Computed values

compound & symmetry & method & formation energy [eV atom⁻¹] \\
\hline
CrMnO$_{3}$ & P$\bar{1}$, no. 2 & r2SCAN meta-GGA & -2.23 \\